Calculated properties

## 2H-MoSe2 (P63/mmc) substitutionally doped with fluorine to 3.2×10²⁰ cm⁻³ (1% of the selenium sites), no SOC, bulk layered, periodic neutral dopants at the undoped r2SCAN+rVV10 lattice constants, m site
LAK on r2SCAN+rVV10 geometries results
remark: not checked against measurements; another form is close in energy, and other methods may prefer it
host-core-aligned shift of the valence band maximum (VBM) with doping: -0.003 eV
unfolded spectral weight of the valence band maximum: 99 %
fluorine character of the valence band edge: 0.1 %
valence-band-edge spin splitting ΔEv (minority − majority): 0.009 eV
host-core-aligned shift of the conduction band minimum (CBM) with doping: -0.001 eV
Bloch spectral weight of the CB edge: 90 %

## diamond(111), with one H on each top C atom, after adsorbing 2.3 HF per nm², removal of one surface atom as CF2(g), 0.88 nm² cell
RPBE//r2SCAN+rVV10 results
remark: not checked against measurements; a rebuilt layer, which a real surface needn't reach; an upper bound
ΔE_rem (minimum over sites found, any ligands supplied by the surface): 5.43 eV

## monoclinic ZrO2 (space group P21/c), C on O's site next to Ca on Zr's site, charge -1, at a 3-fold site of O, C1 symmetry
r2SCAN results
C-O bond distance at the defect site: 1.440 Å
net spin magnetic moment: 1 μB

## O dangling bond (backed by three Hf) near the interface of amorphous HfO2 on monolayer WS2, 1.8 Å into the amorphous HfO2 from interface 1, total charge 0, reaction: O-H + H′2 → O-H′ + HH′
r2SCAN+rVV10 results
remark: one path at one site in one model; an end point may not be fully relaxed; not checked against measurements
energy of the reaction's starting structure, taking the isolated uncharged passivated site plus H2 in vacuum as zero: -0.04 eV

## the gas-phase protolysis InCl3 + CH3SH → In(CH3S)Cl2 + HCl
ωB97X-D3(BJ) results
first reactant's reacting In–Cl bond length: 2.28 Å
Mayer bond order (MBO) of the reactive In–Cl bond in the first reactant: 1.06
first reactant's Hirshfeld charge on indium: 0.67 e
bond distance d(H–S) (reactant 2, reacting bond): 1.34 Å
Mayer bond order of the reacting H-S bond in the second reactant: 0.98

## N2H4 on a fluorinated bixbyite In2O3(111) slab with 3.4 F in bridging sites per nm², molecularly adsorbed at 0.56 per nm²
ωB97M-V//r2SCAN+rVV10 results
remark: not checked against measurements
E_ads (negative for stable adsorption): -1.67 eV

## the reaction Si2Cl6* → SiCl2SiCl3* + Cl* on Ni/Si-terminated NiSi(111) precovered with 5.2 Cl per nm², 1.16 nm² cell
optB88-vdW//rev-vdW-DF2 results
remark: the same calculation in rev-vdW-DF2 missed its lab check on clean surfaces' barriers; the barrier may be too high, as the path starts above the reactants' lowest state; the layer rearranges into a higher form than its reference, and a lower one may exist; the search may have missed a lower arrangement of the layer
forward activation barrier from the adsorbed reactant: 1.58 eV
ETS relative to the gas-phase reactant: 0.91 eV
ΔETS relative to the clean surface (gas-phase reference for both): 1.17 eV

## hydroxylated α-Al2O3(0001), with 15.3 bridging OH per nm², surface Al atom (bonded to 5 O; 1.4 Å below the adsorbate-free surface's top heavy atom) beside intact adsorbed WOCl4, coverage 0.73 per nm²
HSE06 ΔSCF on r2SCAN+rVV10 geometries results
remark: its lab check passed, but had no case like this; a bond of the surface opens
Al 2p3/2 binding energy shift relative to the substrate peak: 0.49 eV

## InGaZnO4 (amorphous, quench rate = 3 K/ps), O atom (of a hydroxyl; neighbours Ga at 2.03 Å (which has 5 O), In at 2.26 Å (6 O), Zn at 2.38 Å (5 O); H at 0.968 Å; 0.97 Å from the defect) at interstitial H (charge +1; as a hydroxyl; nearest metals Ga at 2.5 Å, Zn at 2.7 Å, Zn at 2.7 Å, In at 2.8 Å and Zn at 2.8 Å), spectrum broadened by 1 eV, photon energies calibrated using the experimental ZnO peak
r2SCAN with a full core hole results
remark: not checked against measurements; a learned potential made the glass
oxygen K-edge photoabsorption cross section at peak 1 of 3: 1.22 Mb
O K-edge XANES peak height (absolute cross section, 2nd of 3 peaks): 1.05 Mb
O K-edge absorption cross section at the 3rd of 3 peaks: 0.54 Mb

## reaction Ru(C6H6)(tmm)* → Ru(tmm)* + C6H6* on Ru(0001) precovered with 7.5 CO per nm², 1.59 nm² cell, tmm: trimethylenemethane
RPBE//rev-vdW-DF2 results
remark: any barrier to entering the layer is left out; DFT didn't follow the whole path
ETS relative to the gas-phase reactant: 2.23 eV

## aqueous-phase scission of the silicon–nitrogen bond in SiF3-NHSi(CH3)3 (a molecular model for SiCN) by H3PO4, 3 additional explicit water molecules, 1 M etchant, associative mechanism
ωB97M-V/SMD//B3LYP-D4 results
remark: this method missed its lab check; no saddle was found, so a constrained structure stands in for it
relative free energy ΔG of the Si–N bond-breaking transition state TS5 at 25 °C (separated reactants taken as zero): 27.0 kJ mol⁻¹

## amorphous oxide with a metal composition of In:Ga:Zn = 1:1:2, O atom (neighbours Zn at 1.92 Å (which has 4 O), In at 2.16 Å (5 O), Zn at 2.29 Å (5 O), In at 2.30 Å (6 O); 3.09 Å from the defect) at an O vacancy holding one H (charge +1; as H on metal; the missing O was bonded to 1 In, 1 Ga and 2 Zn; nearest metals Ga at 1.8 Å, Zn at 2.2 Å, In at 2.5 Å, Zn at 2.9 Å and Ga at 3.2 Å)
r2SCAN results
remark: such values missed their lab check; a learned potential made the glass
¹⁷O C_Q: -2.39 MHz
EFG asymmetry parameter η: 0.63

## a shorted capacitor of wurtzite AlN (0001) between Pt(111) electrodes, 8 cation planes thick, fcc Pt strained to fit the film, abrupt single-domain model, with 1/3 N added for each outermost cation at its top interface, polarized away from the top interface, planes counted from the interface that the polarization points away from
r2SCAN+rVV10 results
remark: not checked against measurements; an electrode reconstructed
out-of-plane polar off-centering of cations relative to anions in cation plane 7: 0.60 Å
out-of-plane polar off-centering of cations relative to anions in cation plane 8: 0.64 Å

## Al2Cu (space group I4/mcm), Ta randomly substituted for Al, c = 11.9/100 per lattice site, or 18% relative to Al sites only
LDA on PBEsol geometries results
Fermi-level DOS per atom: 0.40 states/(eV atom)

## MgSe2Zn (space group P-4m2), copper substituting for magnesium (Cu_Mg), ordered compound, μi set to the pure elements
rev-vdW-DF2 with HSE06 band edges results
remark: not checked against measurements
defect formation energy at mid-gap: 2.66 eV
stable charge state q at midgap EF: -1 e

## gas-phase reaction between MoO2Br2 and SiHCl yielding the insertion product MoO2(SiHBrCl)Br
PW6B95-D3(BJ)//ωB97X-D3(BJ) results
remark: the same calculation in ωB97M-V missed its lab check on activation energies
enthalpy of the singlet transition state for step 2 of 2 relative to the separated reactants at 298 K: -154.3 kJ mol⁻¹

## a-InZnO (In:Zn = 1:3), Zn atom (neighbours O at 1.92, 1.93, 1.98 and 2.08 Å; nearest metal In at 2.90 Å; 2.21 Å from the defect) at an O vacancy (charge +2; the missing O was bonded to 1 In and 2 Zn; nearest metals Zn at 2.2 Å, In at 2.2 Å, Zn at 2.2 Å, Zn at 2.5 Å and Zn at 2.8 Å)
r2SCAN ΔSCF results
remark: not checked against measurements; a learned potential made the glass; without the cell's charged background, about 0.2 eV higher per unit of positive charge
Zn 2p XPS binding energy shift vs. the mean over Zn atoms in the defect-free film: 0.12 eV

## amorphous oxide with a metal composition of In:Ga:Zn = 2:3:1, Ga atom (bonded to 4 O; 3.02 Å from the defect) at interstitial H (charge -1; as a hydroxyl; nearest metals Ga at 2.5 Å, In at 2.7 Å, In at 2.8 Å, In at 3.0 Å and Ga at 3.0 Å)
r2SCAN results
remark: not checked against measurements; a learned potential made the glass; it may ionize in a larger cell; metals trap two of the electrons, and in HSE06 such forms are almost never as stable as charge +1; without the cell's charged background, about 0.2 eV higher per unit of positive charge; with the core hole its sign may differ
initial-state Ga 1s core-level binding energy shift relative to the Ga average in the defect-free film: 0.06 eV
Ga 1s binding energy shift without final-state effects, relative to the same atom in the absence of the defect: 0.03 eV

## β-Si3N4(0001) slab with 6.0 NH2 and 6.0 NH surface sites per nm², reaction N-H* + N-Ta(NMe2)4* → (N)2Ta(NMe2)3* + HNMe2 (later ligand exchange; following N-H* + Ta(NMe2)5 → N-Ta(NMe2)4* + HNMe2; the grafted Ta is bonded to one NH of the surface), periodic cell with a 1.50 nm² cross section
HSE06-D3(BJ)//r2SCAN+rVV10 results
remark: not checked against measurements
reaction energy, separated-product limit, at the best site found: 0.57 eV

## unsupported (0001) film of hexagonal (P-3m1) La2O3, 4 cation layers thick, O-rich ending with 2 added O per face as peroxide per 53 Å² cell, 2×2, hkl relative to a 3.9 Å × 3.9 Å × 6.1 Å cell
HSE06 on r2SCAN+rVV10 geometries results
remark: not checked against measurements; the k-mesh can miss a band edge
electron affinity (EA) based on the bulk conduction band edge, averaged over the top and bottom surfaces: 0.73 eV

## 4H-SiC(0001) passivated with one OH group per surface silicon, band of the O-H stretch of hydrogen-bonded OH bonded to Si (7 modes per cell) at the reacting site before the step O-H* + Hf(NMe2)4 → O-Hf(NMe2)3* + HNMe2, lateral cell size 1.0 nm²
r2SCAN+rVV10 results
remark: an idealized termination; rough for a hydrogen-bonded group
anharmonic frequency (Morse estimate): 3444 cm^-1

## individual Ga atom on the (111) surface of Au
PBEsol results
remark: the same calculation in r2SCAN+rVV10 missed its lab check on metal adatoms
Ead, free-atom reference (negative for exothermic adsorption): -3.165 eV

## clean (101) face of TiO2 in the anatase structure, O atom (bonded to H and C; donating an H bond to O) of intact adsorbed hexafluoroacetylacetone (enol), θ = 0.86 nm⁻²
r2SCAN on r2SCAN+rVV10 geometries results
remark: at best metastable, as a reacted form is lower
Bader atomic charge q(O) in the electronic ground state: -1.19 e
QTAIM charge of O in the presence of the core hole, including the hole's charge: -0.74 e
extra electrons in the adsorbate's Bader volumes with the core hole relative to the ground state (overestimate of charge transfer): 0.24

## a-Si2N2O with coverages of 1.7 nm⁻² for NH2, 3.4 nm⁻² for OH and 3.4 nm⁻² for NH, etch step (*N)(*O)2SiF + HF(g) + NH3(g) → (*N)(*O)SiF2 + *OH + NH3(g) (HF breaking the Si-O back bond, with NH3 as the proton's relay), initial Si coordination: F 1.59, O 1.62, O 1.62, N 1.70 Å, 1.62 Å bond broken, cell area 1.18 nm²
r2SCAN+rVV10 results
remark: a proton is already shared or passed in the adsorbed state; one patch of a glass that a learned potential made; one site of one small amorphous model; the surface is metastable, as it has a lower form
zero-point contribution to the pre-reaction co-adsorption energy of the two molecules: 0.21 eV